First-principles data

La1 Pd4 Y3 [Pm] was studied in r2SCAN, where its CIE L* equals 76, its CIELAB a* (+ red, − green) equals 1, its yellowness (b*) equals 7 and its metric chroma C*ab equals 7.
Cu1 Pd1 Pt1 Zn1 [F-43m] was studied in r2SCAN, where its CIE L* equals 81, its CIELAB a* (+ red, − green) equals -1, its yellowness (b*) equals 5 and its metric chroma C*ab equals 6.
Cu3 Pt4 Zn1 [I4/mmm] was studied in r2SCAN, where its CIE L* equals 80, its CIELAB a* (+ red, − green) equals 5, its yellowness (b*) equals 3 and its metric chroma C*ab equals 6.
Ag3 Au1 Ba2 [Fmmm] was studied in r2SCAN, where its CIE L* equals 78, its CIELAB a* (+ red, − green) equals 1, its yellowness (b*) equals 3 and its metric chroma C*ab equals 3.
Al1 Ca2 Pd2 [Fdd2] was studied in r2SCAN, where its CIE L* equals 83, its CIELAB a* (+ red, − green) equals 0.00, its yellowness (b*) equals 12 and its metric chroma C*ab equals 12.
Pt5TlAs [P4/mmm] was studied in r2SCAN, where its CIE L* equals 84, its CIELAB a* (+ red, − green) equals -2, its yellowness (b*) equals 4 and its metric chroma C*ab equals 5.
Au2 Pd2 V1 [I4/mmm] was studied in r2SCAN, where its CIE L* equals 84, its CIELAB a* (+ red, − green) equals -2, its yellowness (b*) equals 7 and its metric chroma C*ab equals 7.
Al1 Mg5 Rh6 [Immm] was studied in r2SCAN, where its CIE L* equals 78, its CIELAB a* (+ red, − green) equals 2, its yellowness (b*) equals 4 and its metric chroma C*ab equals 4.
La6YIn2 [C2/m] was studied in r2SCAN, where its CIE L* equals 86, its CIELAB a* (+ red, − green) equals -1, its yellowness (b*) equals 1 and its metric chroma C*ab equals 1.
La2SiTe [P63/mmc] was studied in r2SCAN+rVV10, where its CIE L* equals 61, its CIELAB a* (+ red, − green) equals 3, its yellowness (b*) equals -9 and its metric chroma C*ab equals 10.
Au2 Ca1 Sc1 [P4/mmm] was studied in r2SCAN, where its CIE L* equals 72, its CIELAB a* (+ red, − green) equals 5, its yellowness (b*) equals 4 and its metric chroma C*ab equals 6.
Ir3 Sn1 Sr2 [R-3m] was studied in r2SCAN, where its CIE L* equals 84, its CIELAB a* (+ red, − green) equals 0.00, its yellowness (b*) equals 7 and its metric chroma C*ab equals 7.
Mn1 Rh1 Ru1 Zn1 [F-43m] was studied in r2SCAN, where its CIE L* equals 80, its CIELAB a* (+ red, − green) equals 2, its yellowness (b*) equals 1 and its metric chroma C*ab equals 2.
N1 Pd1 Zr3 [Cmcm] was studied in r2SCAN, where its CIE L* equals 79, its CIELAB a* (+ red, − green) equals -5, its yellowness (b*) equals 10 and its metric chroma C*ab equals 11.
In1 Ru1 Sn1 [P4/nmm] was studied in r2SCAN, where its CIE L* equals 70, its CIELAB a* (+ red, − green) equals 3, its yellowness (b*) equals -4 and its metric chroma C*ab equals 5.
Within r2SCAN, Ga8 Ru1 U2 [P4/mmm] is found to have a CIE L* of 79, a CIELAB a* (+ red, − green) of 1, a yellowness (b*) of 0.00 and a metric chroma C*ab of 1.
Ca1 Pd6 Zn5 [Cmmm] was studied in r2SCAN, where its CIE L* equals 79, its CIELAB a* (+ red, − green) equals 4, its yellowness (b*) equals 9 and its metric chroma C*ab equals 9.
Within r2SCAN, Ga2 Mg1 Rh4 Y1 [P4/mmm] is found to have a CIE L* of 77, a CIELAB a* (+ red, − green) of 2, a yellowness (b*) of 7 and a metric chroma C*ab of 8.
Ge4 Sn2 V6 Y1 [P6/mmm] was studied in r2SCAN, where its CIE L* equals 75, its CIELAB a* (+ red, − green) equals 1, its yellowness (b*) equals 6 and its metric chroma C*ab equals 6.
Within r2SCAN+rVV10, Bi1 Cu2 Te2 [P63/mmc] is found to have a CIE L* of 82, a CIELAB a* (+ red, − green) of 1, a yellowness (b*) of -3 and a metric chroma C*ab of 3.
BaCu2Ga2Al [Cmcm] was studied in r2SCAN, where its CIE L* equals 81, its CIELAB a* (+ red, − green) equals 0.00, its yellowness (b*) equals 0.00 and its metric chroma C*ab equals 0.00.
Within r2SCAN+rVV10, Au1 Pd4 Te8 [R-3m] is found to have a CIE L* of 82, a CIELAB a* (+ red, − green) of 0.00, a yellowness (b*) of 3 and a metric chroma C*ab of 3.
Within r2SCAN, S5 Sc1 Y4 [I4/mmm] is found to have a CIE L* of 88, a CIELAB a* (+ red, − green) of -4, a yellowness (b*) of 31 and a metric chroma C*ab of 31.
Within r2SCAN, Rh4 Sb4 Sr3 [I-43m] is found to have a CIE L* of 72, a CIELAB a* (+ red, − green) of -1, a yellowness (b*) of 2 and a metric chroma C*ab of 2.